rev-vdW-DF2 gives the reaction Al(CH3CH(CH2)CH3)2(Cp)* → Al(CH3CH(CH2)CH3)(Cp)* + CH3CH(CH2)CH3* on Al-terminated NiAl(100) a length of the breaking Al-C bond in the transition state of 3.61 angstrom, a magnitude of the TS imaginary frequency with the slab atoms held fixed of 88 cm^-1, a Bader charge on the adsorbate in the transition state (net) of -3.12 e and a ΔE_ZPE‡ for the forward reaction of -0.04 eV.